compound & space group & system & functional & remark & result \\
\hline
HfTiSnSe2S4 & Cm & - & r2SCAN+D3(BJ) & - & hole mass (harmonic mean over directions) 0.492 m_e; energy of mixing from HfTiSnS6 and HfTiSnSe6 in the Cm structure -16.20 meV/atom \\
Ni$_{2}$SeTe$_{2}$(001) surface & P$\bar{1}$, No. 2 & 14.9 Å thick & HSE & - & work function 4.9 eV \\
Fe$_{2}$Pd$_{6}$Cu & Fmmm, No. 69 & - & HSE & doubtful: it includes the strain energy of another functional's geometry & formation energy -0.3 eV per atom \\
Cd4AsSe2I & I-42m & (100) surface, 9.3 Å film & DFT-LDA & - & ionization energy 5.3 eV \\
YSc2InN4 & P2/m & - & HSE & - & computed band gap 1.9 eV \\
U2SbN2 & I4/mmm & (100) surface, 5.7 Å film & PBEsol+D3(BJ)-ATM & - & magnetic moment 0.7 μB per atom \\
Mg6ZnAl & P-6m2 & Sn substituting for Al, 1 in 6 & r2SCAN+SOC & - & density of states within about 0.4 eV of the Fermi level 0.353 states/eV per atom \\
Mg$_{3}$RhAg$_{2}$ & P4/mmm, No. 123 & - & r2SCAN+rVV10 & - & density of states within about 0.4 eV of the Fermi level 0.291 states/eV per atom \\
Ta3Ti2VC6 & P-1 & neutral H interstitial, 24-atom cell & DFT-LDA & - & density of states within about 0.4 eV of the Fermi level 0.321 states/eV per atom \\
In$_{3}$SbS$_{6}$ & P2$_{1}$/m, No. 11 & - & MACE-MPA-0 (machine-learned potential) & without LO-TO splitting & highest zone-center phonon 331 cm⁻¹ \\
Si$_{2}$Ge$_{3}$C$_{3}$ & Cm, No. 8 & - & GFN1-xTB (tight binding) & - & bulk modulus 133 GPa \\
Ta2MoGe2Si4 & C2 & - & HSE & - & density of states within about 0.4 eV of the Fermi level 0.234 states/eV per atom \\
IrSb & P6$_{3}$/mmc, No. 194 & Cu on the Ir site (Cu$_\text{Ir}$), substituted fraction x = 1/24 & GGA-PBEsol & - & density of states within about 0.4 eV of the Fermi level 0.477 states/eV per atom \\
Nb$_{3}$WC$_{4}$ & R$\bar{3}$m, No. 166 & Ta on the W site (Ta$_\text{W}$), substituted fraction x = 1/4 & r²SCAN & - & substitution energy -1.9 eV \\
TaPd$_{2}$(001) surface & I4/mmm, No. 139 & 12.5 Å thick & GGA-PBEsol & - & surface energy 2.3 J/m² \\
Sc$_{3}$Se$_{2}$S$_{2}$ & C2/m, No. 12 & - & DFT-LDA & - & computed band gap 0.0 eV \\
Hf2ZrS4Se2 & Cm & - & PET-OMat-S+D3(BJ) (machine-learned potential) & - & bulk modulus 38 GPa \\
MgRh2NiC & P4/mmm & neutral Mg vacancy, 30-atom cell & r²SCAN & - & density of states within about 0.4 eV of the Fermi level 0.584 states/eV per atom \\
CdZn3Se2Te2 & P3m1 & - & HSE & - & lattice constant a 4.246 Å; lattice constant c 14.09 Å; density 5.447 g/cm³; mean distance to the nearest neighbour 2.567 Å; shortest distance between two atoms 2.470 Å \\
Hf2Se3Te & P2/m & neutral Te-on-Se antisite (site 3 of 3), 24-atom cell & DFT-LDA & - & computed gap between filled and empty levels 0.000 eV \\
LiNbOsSn & F$\bar{4}$3m, No. 216 & - & HSE & - & computed smallest direct gap 1.893 eV; hole mass (harmonic mean over directions) 0.445 m_e \\
BaMg$_{2}$S$_{3}$(010) surface & Immm, No. 71 & 5.2 Å thick & HSE & - & electron affinity 2.1 eV \\
Sn$_{3}$Ge$_{3}$Si$_{2}$ & Pm, No. 6 & Al on the Sn site (Al$_\text{Sn}$) (next to 3 Ge and 1 Sn), substituted fraction x = 1/12 & r²SCAN & - & density of states within about 0.4 eV of the Fermi level 0.136 states/eV per atom \\
Ga3Al2P5 & Imm2 & (100) surface, 7.7 Å film & r²SCAN & - & ionization energy 5.8 eV \\